Bi₂In₂Sr (P6₃/mmc, hexagonal); DFT (r2SCAN); net magnetization 0.00 μB/atom
Sc16RhAl47 (I4/mmm); DFT (r2SCAN); net magnetization 0.00 μB/atom
CaNb2O4 (Pmma); DFT (r2SCAN); net magnetization 0.00 μB/atom
Bi₂CaSe₄ (R-3m, rhombohedral); hybrid DFT (HSE06); net magnetization 0.00 μB/atom
Cd₇MgTe₈ (F-43m, cubic); r2SCAN+rVV10; net magnetization 0.00 μB/atom
AlRhNi (P-3m1, trigonal); DFT (r2SCAN); net magnetization 0.00 μB/atom
ScSb₁₅O₂₄ (Pm, monoclinic); DFT (r2SCAN); net magnetization 0.00 μB/atom
LaGd3 (P63/mmc); DFT (r2SCAN); net magnetization 6.14 μB/atom
SbPO₄ (P2₁/m, monoclinic); r2SCAN+rVV10; net magnetization 0.00 μB/atom
CdC2Se2O6F6 (R-3); HSE06+D3; net magnetization 0.00 μB/atom
Bi₅Pt₂ (C2/c, monoclinic); DFT (r2SCAN); net magnetization 0.00 μB/atom
Zr₅NaTe₁₀ (P-1, triclinic); r2SCAN+rVV10; net magnetization 0.00 μB/atom
Ni₃ZrGe₂ (C2/m, monoclinic); DFT (PBEsol); net magnetization 0.00 μB/atom
La₂Ba₃O₆ (P-3m1, trigonal); DFT (r2SCAN); net magnetization 0.00 μB/atom
Zr2ZnIn3 (I41md); DFT (r2SCAN); net magnetization 0.00 μB/atom
Sc₂Sr₃O₆ (I4/mmm, tetragonal); DFT (r2SCAN); net magnetization 0.00 μB/atom
MgBiSe₂I (C2/m, monoclinic); DFT (r2SCAN); net magnetization 0.00 μB/atom
ThRu3Si2 (P6/mmm); DFT (PBEsol); net magnetization 0.00 μB/atom
Ta₂Sc₂C₃ (R-3m, rhombohedral); DFT (r2SCAN); net magnetization 0.00 μB/atom
Ga2BiSe (I41/amd); r2SCAN+rVV10; net magnetization 0.00 μB/atom
NiTaB (P-62m, hexagonal); DFT (r2SCAN); net magnetization 0.00 μB/atom
HfBi (P4/nmm); r2SCAN+D4; net magnetization 0.00 μB/atom
CrV₇₂Ge₂₃N₂₄ (Fmm2, orthorhombic); DFT (r2SCAN) (remark: the magnetic order is undecided); net magnetization 0.01 μB/atom
SnSc₃N (Pm-3m, cubic); r2SCAN+rVV10; net magnetization 0.00 μB/atom
CoAl5 (I4/mcm); DFT (PBEsol); net magnetization 0.00 μB/atom
Zn₄Cu₇Ge (P-1, triclinic); r2SCAN+rVV10; net magnetization 0.00 μB/atom
AlCu₄Y (Cmmm, orthorhombic); DFT (r2SCAN); net magnetization 0.00 μB/atom
Mo₄FeSr₅O₁₅ (C2/m, monoclinic); DFT (r2SCAN) (remark: the magnetic order is undecided); net magnetization 0.00 μB/atom
CuAs₂O₆ (C2/m, monoclinic); DFT (r2SCAN); net magnetization 0.00 μB/atom
calcite-type GaBO₃; DFT (PBEsol); net magnetization 0.00 μB/atom
Cs2HfI6 (Fm-3m); DFT (r2SCAN); net magnetization 0.00 μB/atom
BeCd₃Se₄ (I-42m, tetragonal); DFT (r2SCAN); net magnetization 0.00 μB/atom